First-principles data

Ca2Cu2Ga [C2/m]
functional: GGA-PBEsol
density of electronic states g(E) within roughly 0.4 eV on either side of the Fermi level: 0.521 states/eV per atom

TaMo₂ [P4/mmm]
functional: GGA-PBEsol
density of electronic states g(E) within roughly 0.4 eV on either side of the Fermi level: 0.537 states/eV per atom

hexagonal TiB₂
functional: WC
density of electronic states g(E) within roughly 0.4 eV on either side of the Fermi level: 0.146 states/eV per atom

Cs₂NbF₄ [I4/mmm]
functional: LDA+U
density of electronic states g(E) within roughly 0.4 eV on either side of the Fermi level: 0.772 states/eV per atom

IrPt₅ [P4/mmm]
functional: HSE06 hybrid DFT
density of electronic states g(E) within roughly 0.4 eV on either side of the Fermi level: 1.049 states/eV per atom

ordered BaMg₀.₇₅Zn₀.₂₅Ge [I4̄2m]
functional: r2SCAN meta-GGA
density of electronic states g(E) within roughly 0.4 eV on either side of the Fermi level: 0.124 states/eV per atom
maximum zone-centre phonon frequency ω_max of the modelled cell: 262.7 cm⁻¹
E_mix (ref. BaMgGe and BaZnGe, both P4/nmm): 7.597 meV atom⁻¹

Hf6Se5S [P-62m]
functional: HSE06 hybrid DFT
density of electronic states g(E) within roughly 0.4 eV on either side of the Fermi level: 0.241 states/eV per atom
maximum zone-centre phonon frequency ω_max of the modelled cell: 295.3 cm⁻¹
E_mix (ref. HfSe and HfS, both P63/mmc): 9.486 meV atom⁻¹

Mg₈Cu₂AlZn [P422]
functional: r2SCAN meta-GGA
density of electronic states g(E) within roughly 0.4 eV on either side of the Fermi level: 0.341 states/eV per atom

VPd2Pt [P4/mmm]
functional: WC
density of electronic states g(E) within roughly 0.4 eV on either side of the Fermi level: 1.028 states/eV per atom
DOS spin polarization near E_F: 71.70 %
maximum atom-resolved spin moment: 1.327 Bohr magnetons

Mo₆GaGe [Pm3̄]
functional: HSE06 hybrid DFT
density of electronic states g(E) within roughly 0.4 eV on either side of the Fermi level: 0.403 states/eV per atom

Hg7STe6 [R-3m]
functional: r2SCAN+SOC
remark: doubtful
density of electronic states g(E) within roughly 0.4 eV on either side of the Fermi level: 0.465 states/eV per atom

ZrTiSi [P4/nmm]
functional: DFT-LDA
density of electronic states g(E) within roughly 0.4 eV on either side of the Fermi level: 0.858 states/eV per atom

LaHgHfBi₃ [P2₁/m]
functional: r2SCAN meta-GGA
density of electronic states g(E) within roughly 0.4 eV on either side of the Fermi level: 0.355 states/eV per atom

HfZr2Ti3N6 [C2/m]
functional: HISS
density of electronic states g(E) within roughly 0.4 eV on either side of the Fermi level: 0.301 states/eV per atom
E_mix (ref. HfTiN₂ and ZrTiN₂, both R3̄m): -0.516 meV atom⁻¹

CaNi2PtAl2 [Cmmm]
functional: DFT-LDA
density of electronic states g(E) within roughly 0.4 eV on either side of the Fermi level: 0.394 states/eV per atom
E_mix (ref. CaNi₃Al₂ and CaPt₃Al₂, both P6/mmm): -41.91 meV atom⁻¹

Pt₂Mg₃In [Pn3̄m]
functional: MS-PBEl
remark: doubtful
density of electronic states g(E) within roughly 0.4 eV on either side of the Fermi level: 0.385 states/eV per atom
E_mix (ref. PtIn₂ and PtMg₂, both Fm3̄m): -26.83 meV atom⁻¹

W₈Al₃C [P422]
functional: MS2
density of electronic states g(E) within roughly 0.4 eV on either side of the Fermi level: 0.620 states/eV per atom

LaNi₂As₂ [Fmmm]
functional: r2SCAN+rVV10
density of electronic states g(E) within roughly 0.4 eV on either side of the Fermi level: 0.495 states/eV per atom

TaMo2WN4 [Amm2]
functional: GGA-PBEsol
density of electronic states g(E) within roughly 0.4 eV on either side of the Fermi level: 0.429 states/eV per atom
G_VRH: 191.1 GPa
polycrystalline Young's modulus (Hill): 490.4 GPa
maximum zone-centre phonon frequency ω_max of the modelled cell: 625.9 cm⁻¹
E_mix (ref. Mo₃WN₄ and Ta₃WN₄, both P6̄m2): -5.684 meV atom⁻¹
polycrystalline Poisson's ratio ν (Hill average): 0.283

ScTiFe4 [F-43m]
functional: SOGGA
remark: doubtful
density of electronic states g(E) within roughly 0.4 eV on either side of the Fermi level: 0.904 states/eV per atom
DOS spin polarization near E_F: -3.07 %
maximum atom-resolved spin moment: 1.647 Bohr magnetons

NiPt2Au9 [C2/m]
functional: GGA-PBEsol
density of electronic states g(E) within roughly 0.4 eV on either side of the Fermi level: 0.533 states/eV per atom

In5GaP5Bi [Pmm2]
functional: GGA-PBEsol
density of electronic states g(E) within roughly 0.4 eV on either side of the Fermi level: 0.086 states/eV per atom

BaMgZn₂Ge₂ [C2/m]
functional: GGA-PBEsol
density of electronic states g(E) within roughly 0.4 eV on either side of the Fermi level: 0.261 states/eV per atom
maximum zone-centre phonon frequency ω_max of the modelled cell: 233.6 cm⁻¹

SrRu2SiAs [I4mm]
functional: MS1
density of electronic states g(E) within roughly 0.4 eV on either side of the Fermi level: 0.457 states/eV per atom